{"formula": "monoclinic HfO₂", "sg": "P2₁/c, monoclinic", "case": "carbon-niobium pair (C_O–Nb_Hf), charge 0, spin 1/2, on the O site with 4 Hf at a mean 2.20 Å, about C1 symmetry, nucleus: Hf with 6 O at 2.03 to 2.28 Å and 1 C at 2.26 Å, 2.26 Å from the atom with the most spin", "xc": "DD-PBE0 on HSE06 geometries", "remark": "this charge is never the stable one", "spin density integrated over the atom's Voronoi cell [electrons]": 0.022}
{"formula": "4H-SiC", "sg": "P6₃mc, hexagonal", "case": "selenium atom occupying a carbon lattice site, 4H polytype, charge +1, spin 1/2, on the hexagonal site of C, about Cs symmetry, nucleus: C with 4 Si at 1.84 to 1.89 Å, 1.84 Å from the atom with the most spin, mean of 2 alike", "xc": "r²SCAN on HSE06 geometries", "spin density integrated over the atom's Voronoi cell [electrons]": 0.026}